First-principles data

At the LDA level, PbZnS₂ [P3m1] (remark: without LO-TO splitting) shows a top optical phonon of 319 cm⁻¹.